Simulation summary

formula & space group & system & method & result \\
\hline
Fe2CoPd & P2/m & - & DFT-r2SCAN & total magnetic moment per atom 2.03 μB per atom \\
GeSiO4 & Cmmm, No. 65 & constrained to the SnSiO4 lattice & SCAN & electron effective mass m* 0.24 m0 \\